compound & space group & system & functional & result \\
\hline
AuInTe2 & P3m1 & - & GGA-PBEsol & density of states within about 0.2 eV of the Fermi energy 0.243 states/eV per atom \\
cubic perovskite YAlO3 & Pm-3m & external pressure of 5 GPa & GGA-PBEsol & orientationally averaged effective hole mass (harmonic average) 0.726 m0 \\
ordered Ba0.5Ca0.5SnO3 & P4/mmm & biaxial ε∥ = -0.8%, (001) plane & LDA & relative change in the (001) interplanar spacing 0.450 % \\
NiAs3O9 & Cc & - & PBE+U & atomic volume 13.9 Å^3/atom \\